First-principles data

Crystal  Space group  System  Functional  Remark  Result
cubic HfZrCu4  F-43m  -  WC  -  density of electronic states g(E) within roughly 0.2 eV on either side of the Fermi level 1.330 states/eV per atom
γ-TiCu  P4/nmm  -  SCAN  -  density of electronic states g(E) within roughly 0.2 eV on either side of the Fermi level 0.580 states/eV per atom; mean carrier speed at the Fermi energy 3.903 10⁵ m/s
Na2Cu2TiTe4  C2/m  -  r²SCAN  -  density of electronic states g(E) within roughly 0.2 eV on either side of the Fermi level 0.206 states/eV per atom
Pd3CuGa2  P4/mmm  -  DFT-LDA  -  density of electronic states g(E) within roughly 0.2 eV on either side of the Fermi level 0.335 states/eV per atom
tetragonal LaCoNiAs2  I-4m2  uniaxial [001] strain of -3%  HSE  -  density of electronic states g(E) within roughly 0.2 eV on either side of the Fermi level 0.371 states/eV per atom; spin polarization ratio near the Fermi energy 0.45 %; maximum atom-resolved spin moment 1.855 Bohr magnetons
tetragonal Sr2ScLaIr  P4/mmm  -  r²SCAN  -  density of electronic states g(E) within roughly 0.2 eV on either side of the Fermi level 1.237 states/eV per atom; isotropically averaged Drude plasma energy 2.409 eV; in-plane Drude plasma frequency 2.485 eV; c-axis unscreened plasma energy 2.249 eV; ⟨ρλ⟩ (orientational average) 28.45 10⁻¹⁶ Ω m²; ρλ perpendicular to the c-axis 26.93 10⁻¹⁶ Ω m²
tetragonal CaRu2GeAs  I4mm  -  HISS  -  density of electronic states g(E) within roughly 0.2 eV on either side of the Fermi level 0.344 states/eV per atom
trigonal Zr2O  P-31m  -  GGA-PBEsol  -  density of electronic states g(E) within roughly 0.2 eV on either side of the Fermi level 0.474 states/eV per atom
TaMoSe3Te  P3m1  -  r²SCAN  -  density of electronic states g(E) within roughly 0.2 eV on either side of the Fermi level 0.461 states/eV per atom
tetragonal LaOs2Al2B  P4/mmm  -  r²SCAN  -  density of electronic states g(E) within roughly 0.2 eV on either side of the Fermi level 0.324 states/eV per atom; isotropically averaged Drude plasma energy 2.821 eV; in-plane Drude plasma frequency 2.602 eV; c-axis unscreened plasma energy 3.215 eV; ⟨ρλ⟩ (orientational average) 26.94 10⁻¹⁶ Ω m²; ρλ perpendicular to the c-axis 27.05 10⁻¹⁶ Ω m²
Mg3PdGa2Al3  P-62m  -  WC  -  density of electronic states g(E) within roughly 0.2 eV on either side of the Fermi level 0.352 states/eV per atom
trigonal In2SiSTe2  P3m1  -  DFT-LDA  doubtful: it relaxed to a cell whose proportions differ from the given one's by over 8%  density of electronic states g(E) within roughly 0.2 eV on either side of the Fermi level 0.450 states/eV per atom
ScZnCoGa  F-43m  -  LAK  -  density of electronic states g(E) within roughly 0.2 eV on either side of the Fermi level 0.796 states/eV per atom; mean carrier speed at the Fermi energy 3.149 10⁵ m/s
cubic Zr4BN3  Pm-3m  -  HSE  -  density of electronic states g(E) within roughly 0.2 eV on either side of the Fermi level 0.273 states/eV per atom
tetragonal Cs2BaPtO4  I-4m2  -  GGA-PBEsol  -  density of electronic states g(E) within roughly 0.2 eV on either side of the Fermi level 1.266 states/eV per atom
tetragonal HfZr3Cu2  P4mm  -  vdW-DF-cx  -  density of electronic states g(E) within roughly 0.2 eV on either side of the Fermi level 0.598 states/eV per atom
hexagonal Cu5In  P-62m  -  WC  -  density of electronic states g(E) within roughly 0.2 eV on either side of the Fermi level 0.296 states/eV per atom
hexagonal Mg2RuSn  P63/mmc  fixed Mg2RuGa cell  r²SCAN  -  density of electronic states g(E) within roughly 0.2 eV on either side of the Fermi level 0.524 states/eV per atom
tetragonal Pt2Al  I4/mmm  -  rSCAN  -  density of electronic states g(E) within roughly 0.2 eV on either side of the Fermi level 0.342 states/eV per atom; mean carrier speed at the Fermi energy 8.975 10⁵ m/s; isotropically averaged Drude plasma energy 7.656 eV; in-plane Drude plasma frequency 7.527 eV; c-axis unscreened plasma energy 7.907 eV; ⟨ρλ⟩ (orientational average) 8.888 10⁻¹⁶ Ω m²
cubic InYAuAg  F-43m  -  GGA-PBEsol  -  density of electronic states g(E) within roughly 0.2 eV on either side of the Fermi level 0.364 states/eV per atom; Hill shear modulus 27.93 GPa; Hill Young's modulus EH 76.58 GPa; elastic stiffness constant C11 116.6 GPa; elastic stiffness constant C12 89.90 GPa; elastic stiffness constant C44 45.61 GPa
cubic RuPdP  F-43m  -  DFT-LDA  -  density of electronic states g(E) within roughly 0.2 eV on either side of the Fermi level 0.378 states/eV per atom; mean carrier speed at the Fermi energy 7.434 10⁵ m/s; Hill shear modulus 96.64 GPa; Hill Young's modulus EH 256.8 GPa; elastic stiffness constant C11 480.7 GPa; elastic stiffness constant C12 134.5 GPa
tetragonal Ba2GaAl7  P-4m2  -  OFR2  doubtful  density of electronic states g(E) within roughly 0.2 eV on either side of the Fermi level 0.209 states/eV per atom
Mn2FeNi  Pmm2  at 2 GPa  LAK  -  density of electronic states g(E) within roughly 0.2 eV on either side of the Fermi level 1.063 states/eV per atom; mean carrier speed at the Fermi energy 2.235 10⁵ m/s
orthorhombic IrPt2Cu  Pmmm  -  DFT-LDA  -  density of electronic states g(E) within roughly 0.2 eV on either side of the Fermi level 1.101 states/eV per atom; mean carrier speed at the Fermi energy 2.831 10⁵ m/s
monoclinic TaNbRuCu  P2/m  -  GGA-PBEsol  -  density of electronic states g(E) within roughly 0.2 eV on either side of the Fermi level 0.775 states/eV per atom; mean carrier speed at the Fermi energy 4.698 10⁵ m/s; Hill shear modulus 68.70 GPa; Hill Young's modulus EH 187.2 GPa; isotropically averaged Drude plasma energy 6.092 eV; ⟨ρλ⟩ (orientational average) 7.405 10⁻¹⁶ Ω m²
NbH  Cccm  -  r2SCAN+rVV10  -  density of electronic states g(E) within roughly 0.2 eV on either side of the Fermi level 0.254 states/eV per atom; mean carrier speed at the Fermi energy 6.548 10⁵ m/s
δ-AuSn  P63/mmc  +0.5% uniaxial strain along [0001]  GAM  -  density of electronic states g(E) within roughly 0.2 eV on either side of the Fermi level 0.384 states/eV per atom; mean carrier speed at the Fermi energy 10.71 10⁵ m/s; energy relative to the unstrained structure 0.094 meV atom⁻¹; uniaxial stress σ (positive in tension) 0.327 GPa
CaCo2SiGe  I4mm  -  r²SCAN  -  density of electronic states g(E) within roughly 0.2 eV on either side of the Fermi level 0.357 states/eV per atom; isotropically averaged Drude plasma energy 3.917 eV; in-plane Drude plasma frequency 3.497 eV; c-axis unscreened plasma energy 4.644 eV; ⟨ρλ⟩ (orientational average) 17.57 10⁻¹⁶ Ω m²; ρλ perpendicular to the c-axis 20.39 10⁻¹⁶ Ω m²
cubic Ti3ZnN  Pm-3m  -  DFT-LDA  -  density of electronic states g(E) within roughly 0.2 eV on either side of the Fermi level 0.676 states/eV per atom
rhombohedral Ti3Mo3AgAl  R3  -  r²SCAN  -  density of electronic states g(E) within roughly 0.2 eV on either side of the Fermi level 1.104 states/eV per atom
tetragonal In2Si  I4/mcm  -  r2SCAN+D3(BJ)-ATM  -  density of electronic states g(E) within roughly 0.2 eV on either side of the Fermi level 0.377 states/eV per atom
tetragonal AgAl4  I4/mmm  -  DFT-LDA  -  density of electronic states g(E) within roughly 0.2 eV on either side of the Fermi level 0.325 states/eV per atom